formula & symmetry & system & theory & remark & result & lab value \\
\hline
Ga$_{3}$Cu$_{5}$Sc$_{2}$(110) surface & Cmc2$_{1}$, no. 36 & - & DFT-r2SCAN & - & surface energy 1.5 J m⁻² & - \\
ordered Mg$_{0.5}$Hg$_{0.25}$Cd$_{0.25}$S & I$\bar{4}$2m, no. 121 & - & DFT-HSE06 & - & calculated minimum direct band gap 2.59 eV; calculated E$_{g}$ (with SOC) 2.57 eV; mass density 4.21 g/cm³; ΔE vs. competing phases 14 meV atom⁻¹ & - \\
PtSe$_{2}$ & P$\bar{3}$m1, no. 164 & - & Boltzmann equation in r2SCAN+rVV10 & relaxed again to a c axis 10% shorter than its try's & proportion of κ$_{L}$ due to wave-like phonon tunnelling at 300 K (Boltzmann equation, r2SCAN) 0.19 %; mean ratio of phonon line width to phonon frequency at 300 K (DFT-BTE, r2SCAN) 0.30 % & - \\
Sc4TiN5 & I4/m & spin-orbit: if heavy & DFT-r2SCAN & - & electrical resistivity due to phonon scattering at 300 K along the least resistive direction 20.49 μΩ·cm; resistivity anisotropy ρ$_{max}$/ρ$_{min}$ 1.11; Ziman resistivity ρ$_{e}$-ph at T = 77 K (r²SCAN plus SOC correction, if any) 1.23 μΩ·cm; relative increase in electron-phonon resistivity with temperature at 300 K in r²SCAN (spin-orbit correction included, if any) 0.485 % per K; Drude relaxation time at 300 K (r2SCAN, with any spin-orbit correction) 14.2 fs; plasma energy ħω_p calculated with r2SCAN, including any SOC shift 4.03 eV & - \\
Nb$_{3}$ScC$_{4}$ & C2/m, no. 12 & - & DFT-r2SCAN & - & heat of formation -0.7 eV/atom & - \\
Hg3TiS2F6 & P-3m1 & - & r2SCAN+U+rVV10 & - & heat of formation -2.0 eV/atom & - \\
YMnB & P4/nmm & - & DFT-r2SCAN & - & shear modulus μ 53 GPa; elastic modulus (E) 130 GPa & - \\
FeMnLa$_{3}$S$_{7}$(21$\bar{3}$1) surface & P6$_{3}$, no. 173 & - & DFT-r2SCAN & may be polar & surface energy 0.7 J m⁻² & - \\
Fe$_{2}$Mn$_{3}$Si$_{3}$ & P6$_{3}$/mcm, no. 193 & - & DFT-r2SCAN & - & shear modulus μ 90 GPa; elastic modulus (E) 228 GPa & - \\
B20 CoSi & P213 & - & DFT-r2SCAN & - & current spin polarisation (positive for majority spin) 0.00 %; smallest unscreened plasma frequency for any polarisation direction 0.88 eV; largest principal plasma frequency 0.88 eV; resistivity × mean free path (ρλ) 114.2 10⁻¹⁶ Ω m²; ρ$_{0λ}$ along the optimal transport axis 114.2 10⁻¹⁶ Ω m²; resistivity–mean free path product along the least favorable axis 114.2 10⁻¹⁶ Ω m² & - \\
InGa2Sb3 & Cc & (11-1) surface & r2SCAN+rVV10 & - & surface energy 0.7 J m⁻² & - \\
β-K2SO4-type Ba$_{2}$SiO$_{4}$ & - & - & a photodiode's simulation (drift-diffusion, with HSE06's gap and AMSET on r2SCAN's bands) & for evenly absorbed light, since the calculation absorbs none & photodetector bandwidth 0.14 GHz; saturation photocurrent density 73.9 A/cm² & - \\
LiCu & Fd-3m & - & Meep, on r2SCAN & - & image contrast of the mask's dense lines 95.8 %; two-pitch best-focus delta of the mask 20.4 nm & - \\
Tl$_{2}$FeLa$_{6}$ & P$\bar{6}$2m, no. 189 & gap: HSE06 & r2SCAN+rVV10, with independent particles & - & thickness for OD 3 at 193 nm 58 nm; optical constant n of the film at a wavelength of 193 nm 0.97; film extinction coefficient at 193 nm 1.97 & - \\
ZrBaTe$_{3}$ & Pnma, no. 62 & - & DFT-HSE06 & - & phonon mean free path at 50% cumulative lattice thermal conductivity at 300 K (BTE, HSE06) 11.9 nm; 4-phonon scattering normalised by total scattering for heat-transporting modes at 300 K (phonon Boltzmann equation, HSE06 hybrid DFT) 8.0 % & - \\
La$_{2}$CaS$_{4}$ & I$\bar{4}$2d, no. 122 & - & r2SCAN+rVV10 & - & lattice thermal conductivity along the a axis at 300 K from the Boltzmann transport equation with r2SCAN 2.10 W/m-K; b-axis κ$_{l}$ at T = 300 K obtained by solving the BTE with the r²SCAN functional 2.10 W/m-K; κ$_{ph}$ ∥ c (300 K, BTE, r2SCAN) 1.80 W/m-K; phonon mean-free-path at a normalised accumulated thermal conductivity of 0.5 at 300 K (Peierls–Boltzmann equation, r²SCAN) 23.5 nm; isotopically pure average lattice thermal conductivity at 300 K (r2SCAN, BTE) 2.01 W/m-K; 4-phonon to total scattering rate ratio for heat-carrying modes (phonon BTE, r2SCAN, 300 K) 6.4 % & La2CaS4 (I-43d): thermal conductivity = 1.7 W/(m K); La2CaS4 (cubic, I-43d): thermal conductivity = 1.7 W/(m K) (300 K) \\
GaCd$_{2}$CuSe$_{2}$S$_{2}$ & Cm, no. 8 & - & r2SCAN+rVV10 & - & shear modulus μ 20 GPa; elastic modulus (E) 53 GPa & - \\
Mg$_{4}$Bi$_{2}$O$_{9}$(10$\bar{1}$3) surface & P$\bar{3}$c1, no. 165 & - & DFT-r2SCAN & - & surface energy 1.4 J m⁻² & - \\
ScCoAl & Cmcm & - & DFT-r2SCAN & - & mass density 4.66 g/cm³; crystal binding energy relative to isolated atoms 4.57 eV/atom; total DOS at the Fermi energy 0.635 per eV per atom & - \\
La2CdSi2 & P4/mbm & - & phonons alone in r2SCAN, at 300 K & - & electron λ$_{mfp}$ (300 K, r2SCAN) 4.8 nm & - \\
HfGeO4 & I41/a & - & r2SCAN's bands fitted to HSE06's (with spin-orbit coupling) & - & SOC-included HSE06 gap of the input bands 6.23 eV & - \\
LiSiBO$_{4}$ & I$\bar{4}$, no. 82 & - & DFT-HSE06 & - & net spin moment 0.0 μB/atom & - \\
Ti$_{8}$CN$_{7}$ & Fm$\bar{3}$m, no. 225 & - & DFT-r2SCAN & - & bulk elastic modulus 293 GPa & - \\
Dy(CN2)F & Cmcm & - & r2SCAN+rVV10 & - & cell volume per atom 12 A^3/atom & - \\
Ta$_{2}$Ti$_{3}$C$_{4}$ & P$\bar{3}$m1, no. 164 & - & DFT-r2SCAN & - & shear modulus μ 187 GPa; elastic modulus (E) 452 GPa & - \\
Bi$_{3}$SrO$_{6}$ & R$\bar{3}$, no. 148 & - & DFT-PBEsol & - & heat of formation -1.5 eV/atom & - \\
orthorhombic MgSiN$_{2}$ & - & - & derived from the Bethe-Salpeter equation (on r2SCAN's bands, from G0W0's gap), with any spin-orbit correction & - & optical gap (first bright exciton, SOC-corrected) 6.54 eV & - \\
V$_{3}$TaO$_{6}$ & R3, no. 146 & - & r2SCAN+U & - & calculated minimum direct band gap 0.55 eV & - \\
SrZnAs2O7 & P21/c & - & DD-RSH-CAM with spin-orbit coupling & - & calculated band-gap energy 7.5 eV & - \\
CuGd$_{3}$O$_{6}$ & P$\bar{1}$, no. 2 & - & r2SCANh & - & net spin moment 0.0 μB/atom & - \\
Ti6Sn2O & I4/mmm & (010) surface & DFT-r2SCAN & - & surface energy 1.6 J m⁻² & - \\
BaCu2SnSe4 & P3121 & - & an optimally tuned hybrid (PBE-based, with a spin-orbit correction) & - & calculated difference between the minimum direct gap and the fundamental gap with the optimally tuned hybrid functional 0.00 eV & - \\